the reaction Ti(NH2)I2* → TiI2* + NH2* on N/Ti-terminated TiN(100) / rev-vdW-DF2 / stretched Ti-N bond length in the TS geometry (bond breaking): 3.05 angstrom / rigid-slab imaginary frequency at the first-order saddle point, given as a positive number: 90 cm^-1 / net Bader charge of the adsorbate at the transition state: -0.53 e / zero-point energy correction to the forward activation energy: -0.01 eV
reaction Ti(N(CH3)2)2Cl2* → Ti(N(CH3)2)Cl2* + N(CH3)2* on Al-terminated Al3Ti(110) / rev-vdW-DF2 / stretched Ti-N bond length in the TS geometry (bond breaking): 3.33 angstrom / rigid-slab imaginary frequency at the first-order saddle point, given as a positive number: 133 cm^-1 / net Bader charge of the adsorbate at the transition state: -1.75 e / zero-point energy correction to the forward activation energy: -0.05 eV
reaction Ti(N(CH3)2)2Cl2* → Ti(N(CH3)2)Cl2* + N(CH3)2* on Si-terminated C54-TiSi2(111) precovered with 17.6 Si per nm², 1.36 nm² cell / rev-vdW-DF2 (remark: the layer has a lower arrangement that the search missed; the saddle has no imaginary mode on a rigid slab; counts from the reactant's rearranged layer; the search may have missed a lower arrangement of the layer; DFT didn't follow the whole path) / stretched Ti-N bond length in the TS geometry (bond breaking): 1.94 angstrom / net Bader charge of the adsorbate at the transition state: -0.02 e / zero-point energy correction to the forward activation energy: 0.01 eV
reaction Ti(CH3NCH2)* → Ti* + CH3NCH2* on Al-terminated γ-TiAl(110) / rev-vdW-DF2 (remark: the surface itself rearranges; a much lower path may exist) / stretched Ti-N bond length in the TS geometry (bond breaking): 2.95 angstrom / rigid-slab imaginary frequency at the first-order saddle point, given as a positive number: 119 cm^-1 / zero-point energy correction to the forward activation energy: -0.03 eV